First-principles data

## monoclinic InGaZnO4 [P2/m], Zn_Ga-Zn_Ga complex, ordered cations, ground-state configuration in each charge state
DFT-HSE06 results
remark: the supercell may bias an open shell's anisotropy; not checked against measurements
change in formation energy per unit tensile biaxial strain in the (001) plane for charge state +1 with the Fermi level at the valence band maximum: -54 meV/%
formation energy change per unit tensile strain under [100] uniaxial stress, q = +1, E_F at the valence band maximum: -6 meV/%